Calculated properties

crystal & symmetry & system & theory & remark & ballistic conductance per unit width [G₀/nm] & ballistic Landauer conductance per cross-sectional area G/A [×10¹⁵ S/m²] & ballistic conductance per unit area relative to bulk & σ/σ$_{bulk}$ (same constant τ) & ballistic conductance relative to the clean film along the same crystal direction \\
\hline
metallic rhodium (Rh) & Fm$\bar{3}$m, cubic & free-standing (110) slab, 1.21 nm thick,, 9-atomic-layer slab, ordered F adsorption on the top side at a coverage of 9.8 × 10¹⁴ atoms/cm², conduction along [1$\bar{1}$0] at 300 K & PBEsol on rescaled r²SCAN geometries & not checked against measurements; functionals differ widely on its moments & 23.5 & 1.52 & 0.651 & 0.452 & 0.863 \\